First-principles data

formula & case & functional & remark & E(initial) w.r.t. isolated passivated site (q = 0) + gas-phase NH$_{3}$ [eV] & energy of the transition state with respect to a lone neutral passivated site and a free NH$_{3}$ molecule [eV] \\
\hline
unsaturated bond on a Ge atom bonded to three O atoms, close to the interface of GeO$_{2}$ on Ge(001) & 3.7 Å into the amorphous GeO2 from interface 2, total charge 0, reaction: Ge-H + NH3 → Ge-NH2 + H2 & HISS & one path at one site in one model; the bonds that change differ from those named; not checked against measurements & 0.35 & 1.69 \\